DFT results

Ag_Ta defect 4.0 Å beneath the Al-terminated (110) surface of Al3Ta
functional: rev-vdW-DF2
remark: this method missed its lab check on pure metals
substitution energy (Ag taken from solid Ag, Ta returned to solid Ta): 1.57 eV

Ga-substituted hexagonal MoSi2(10-11) (one Mo site, 1.7 Å below the Si-terminated surface), Ga displaced from the lattice site after relaxation
functional: r2SCAN+rVV10 on rescaled rev-vdW-DF2 geometries
remark: the same calculation in rev-vdW-DF2 missed its lab check on pure metals
substitution energy (Ga taken from gaseous GaH3 minus 3/2 H2, Mo returned to solid Mo): 0.27 eV
segregation energy (from the like site 4.6 Å deep, negative if this site is favored): -2.36 eV

As in place of one Si atom 2.8 Å below the Si/Ti-terminated C54-TiSi2(131) surface, axes a < b < c
functional: RPBE on rescaled rev-vdW-DF2 geometries
remark: the same calculation in rev-vdW-DF2 missed its lab check on pure metals
substitution energy (As taken from gaseous AsH3 minus 3/2 H2, Si returned to solid Si): -0.26 eV
segregation energy (from the like site 4.6 Å deep, negative if this site is favored): 0.07 eV

Cu substituting for one Sc atom at a depth of 4.8 Å in Sc-terminated ScSi(010), axes c < a < b, Cu relaxes off the site
functional: r2SCAN+rVV10 on rescaled rev-vdW-DF2 geometries
remark: the same calculation in rev-vdW-DF2 missed its lab check on pure metals; run without spin, though it may be magnetic
substitution energy (Cu taken from solid Cu, Sc returned to solid Sc): 2.88 eV

S substituting for one Al atom at a depth of 5.4 Å in Al-terminated Al3Ti(110)
functional: BEEF-vdW on rescaled rev-vdW-DF2 geometries
remark: the same calculation in rev-vdW-DF2 missed its lab check on pure metals; not fully relaxed
substitution energy (S taken from gaseous H2S minus H2, Al returned to solid Al): 0.39 eV

substitutional Pt at the Co site 0.2 Å below the Al/Co-terminated CoAl(110) surface
functional: BEEF-vdW on rescaled rev-vdW-DF2 geometries
remark: the same calculation in rev-vdW-DF2 missed its lab check on pure metals
substitution energy (Pt taken from solid Pt, Co returned to ferromagnetic solid Co): -1.54 eV
segregation energy (from the like site 4.1 Å deep, negative if this site is favored): -1.06 eV

Ru(10-15) (stepped surface) with I on one top-plane Ru site, I displaced from the lattice site after relaxation
functional: BEEF-vdW on rescaled rev-vdW-DF2 geometries
remark: the same calculation in rev-vdW-DF2 missed its lab check on pure metals
substitution energy (I taken from gaseous HI minus ½ H2, Ru returned to solid Ru): -1.85 eV
segregation energy (from the like site 3.9 Å deep, negative if this site is favored): -5.45 eV

single tin atom substituted into the tungsten lattice 1.5 Å beneath the (100) face
functional: BEEF-vdW on rescaled rev-vdW-DF2 geometries
remark: the same calculation in rev-vdW-DF2 missed its lab check on pure metals
substitution energy (Sn taken from solid α-Sn, W returned to solid W): 1.49 eV
segregation energy (from the like site 4.6 Å deep, negative if this site is favored): -0.75 eV

F in place of one Ti atom 3.1 Å below the Si/Ti-terminated TiSi(210) surface, axes b < c < a, F relaxes off the site
functional: RPBE on rescaled rev-vdW-DF2 geometries
remark: the same calculation in rev-vdW-DF2 missed its lab check on pure metals
substitution energy (F taken from gaseous HF minus ½ H2, Ti returned to solid Ti): 3.65 eV
segregation energy (from the like site 5.1 Å deep, negative if this site is favored): -0.61 eV

tantalum replacing one host atom in the outermost plane of the rhodium (111) surface
functional: rev-vdW-DF2
remark: this method missed its lab check on pure metals
substitution energy (Ta taken from solid Ta, Rh returned to solid Rh): -1.79 eV
segregation energy (from the like site 4.3 Å deep, negative if this site is favored): 0.29 eV

ferromagnetic Ni(111) slab with one As-for-Ni substitution 2.0 Å below the surface
functional: r2SCAN+rVV10 on rescaled rev-vdW-DF2 geometries
remark: the same calculation in rev-vdW-DF2 missed its lab check on pure metals
substitution energy (As taken from gaseous AsH3 minus 3/2 H2, Ni returned to ferromagnetic solid Ni): -0.97 eV
segregation energy (from the like site 4.0 Å deep, negative if this site is favored): 0.11 eV

substitutional Ir at the Si site 0.3 Å below the Ni/Si-terminated NiSi(111) surface, c > a > b cell setting, Ir does not stay on the site when relaxed
functional: RPBE on rescaled rev-vdW-DF2 geometries
remark: the same calculation in rev-vdW-DF2 missed its lab check on pure metals
substitution energy (Ir taken from solid Ir, Si returned to solid Si): 0.97 eV
segregation energy (from the like site 4.9 Å deep, negative if this site is favored): -0.93 eV

Nb_Ru defect 1.3 Å beneath the Al-terminated (100) surface of RuAl
functional: BEEF-vdW on rescaled rev-vdW-DF2 geometries
remark: the same calculation in rev-vdW-DF2 missed its lab check on pure metals
substitution energy (Nb taken from solid Nb, Ru returned to solid Ru): 1.52 eV
segregation energy (from the like site 4.3 Å deep, negative if this site is favored): 0.99 eV

single copper atom substituted into the tantalum lattice 4.6 Å beneath the (110) face
functional: BEEF-vdW on rescaled rev-vdW-DF2 geometries
remark: the same calculation in rev-vdW-DF2 missed its lab check on pure metals
substitution energy (Cu taken from solid Cu, Ta returned to solid Ta): 0.70 eV

Ru_Si in ZrSi2(021) (Si-terminated, top-plane site), axes c < a < b
functional: r2SCAN+rVV10 on rescaled rev-vdW-DF2 geometries
remark: the same calculation in rev-vdW-DF2 missed its lab check on pure metals
substitution energy (Ru taken from solid Ru, Si returned to solid Si): 1.72 eV
segregation energy (from the like site 5.6 Å deep, negative if this site is favored): 0.06 eV

Ni_Nb defect 1.2 Å beneath the Si-terminated (10-12) surface of NbSi2
functional: rev-vdW-DF2
remark: this method missed its lab check on pure metals
substitution energy (Ni taken from ferromagnetic solid Ni, Nb returned to solid Nb): 0.91 eV
segregation energy (from the like site 4.1 Å deep, negative if this site is favored): -1.45 eV

Zn in place of one Rh atom 2.3 Å below the Al/Rh-terminated RhAl(110) surface
functional: rev-vdW-DF2
remark: this method missed its lab check on pure metals
substitution energy (Zn taken from solid Zn, Rh returned to solid Rh): 1.94 eV
segregation energy (from the like site 4.3 Å deep, negative if this site is favored): -0.63 eV

Rh substituting for W in amorphous WN, average over sites
functional: r²SCAN
remark: not checked against measurements; a learned potential made the glass
substitution energy (against bulk Rh and bulk W): 0.83 eV

Cu substituting for Ta in amorphous Ta4N5, average over sites
functional: r²SCAN
remark: not checked against measurements; a learned potential made the glass
substitution energy (against bulk Cu and bulk Ta): 1.84 eV

Al in place of one Ti atom 3.8 Å below the Si/Ti-terminated Ti5Si3(0001) surface
functional: RPBE on rescaled rev-vdW-DF2 geometries
remark: the same calculation in rev-vdW-DF2 missed its lab check on pure metals; not fully relaxed
substitution energy (Al taken from solid Al, Ti returned to solid Ti): 1.04 eV

gallium replacing one host atom in the outermost plane of the aluminum (111) surface
functional: RPBE on rescaled rev-vdW-DF2 geometries
remark: the same calculation in rev-vdW-DF2 missed its lab check on pure metals
substitution energy (Ga taken from gaseous GaH3 minus 3/2 H2, Al returned to solid Al): -1.31 eV
segregation energy (from the like site 4.7 Å deep, negative if this site is favored): -0.26 eV

Mg substituting for one Al atom at a depth of 2.1 Å in Al/Ni-terminated NiAl(110)
functional: BEEF-vdW on rescaled rev-vdW-DF2 geometries
remark: the same calculation in rev-vdW-DF2 missed its lab check on pure metals
substitution energy (Mg taken from solid Mg, Al returned to solid Al): 0.97 eV
segregation energy (from the like site 4.2 Å deep, negative if this site is favored): 0.10 eV

substitutional Mg at the Ir site 4.4 Å below the Al/Ir-terminated IrAl(110) surface
functional: BEEF-vdW on rescaled rev-vdW-DF2 geometries
remark: the same calculation in rev-vdW-DF2 missed its lab check on pure metals
substitution energy (Mg taken from solid Mg, Ir returned to solid Ir): 1.94 eV

Ti in place of one Si atom 4.5 Å below the Si-terminated CoSi2(111) surface
functional: BEEF-vdW on rescaled rev-vdW-DF2 geometries
remark: the same calculation in rev-vdW-DF2 missed its lab check on pure metals; the thin clean slab is slightly more stable with its upper planes slid
substitution energy (Ti taken from solid Ti, Si returned to solid Si): -0.13 eV
segregation energy (from the like site 6.1 Å deep, negative if this site is favored): 0.03 eV

Ti_Mo defect 4.1 Å beneath the Si-terminated (110) surface of Mo3Si
functional: r2SCAN+rVV10 on rescaled rev-vdW-DF2 geometries
remark: the same calculation in rev-vdW-DF2 missed its lab check on pure metals
substitution energy (Ti taken from solid Ti, Mo returned to solid Mo): -0.87 eV

single silver atom substituted into the niobium lattice 4.6 Å beneath the (110) face
functional: r2SCAN+rVV10 on rescaled rev-vdW-DF2 geometries
remark: the same calculation in rev-vdW-DF2 missed its lab check on pure metals
substitution energy (Ag taken from solid Ag, Nb returned to solid Nb): 0.50 eV

C substituting for one Si atom at a depth of 4.5 Å in Si-terminated IrSi(011), shortest axis b, longest axis c
functional: RPBE on rescaled rev-vdW-DF2 geometries
remark: the same calculation in rev-vdW-DF2 missed its lab check on pure metals
substitution energy (C taken from gaseous CH4 minus 2 H2, Si returned to solid Si): 5.35 eV

Ge in place of one Si atom in the top plane of the Si-terminated NiSi2(111) surface
functional: BEEF-vdW on rescaled rev-vdW-DF2 geometries
remark: the same calculation in rev-vdW-DF2 missed its lab check on pure metals
substitution energy (Ge taken from solid Ge, Si returned to solid Si): -0.19 eV
segregation energy (from the like site 4.6 Å deep, negative if this site is favored): -0.65 eV

one copper atom replacing titanium at a lattice site 1.3 Å below the terminating aluminum layer of the gamma-phase TiAl (110) surface, indices in the basis of the four-atom cell's lattice vectors
functional: RPBE on rescaled rev-vdW-DF2 geometries
remark: the same calculation in rev-vdW-DF2 missed its lab check on pure metals
substitution energy (Cu taken from solid Cu, Ti returned to solid Ti): 0.52 eV
segregation energy (from the like site 4.2 Å deep, negative if this site is favored): 0.03 eV

WSi2(112) (tetragonal, Si termination) with Al on one top-plane Si site
functional: rev-vdW-DF2
remark: this method missed its lab check on pure metals
substitution energy (Al taken from solid Al, Si returned to solid Si): -0.36 eV
segregation energy (from the like site 4.4 Å deep, negative if this site is favored): -0.53 eV

single manganese atom substituted into the molybdenum lattice 4.4 Å beneath the (110) face
functional: rev-vdW-DF2
remark: this method missed its lab check on pure metals
substitution energy (Mn taken from a free Mn atom, Mo returned to solid Mo): -3.39 eV

single Ge-for-Si substitution 3.5 Å beneath the terminating Ni layer of δ-Ni2Si(100), shortest axis b, longest axis c
functional: r2SCAN+rVV10 on rescaled rev-vdW-DF2 geometries
remark: the same calculation in rev-vdW-DF2 missed its lab check on pure metals; the clean slab may be magnetic
substitution energy (Ge taken from solid Ge, Si returned to solid Si): 0.80 eV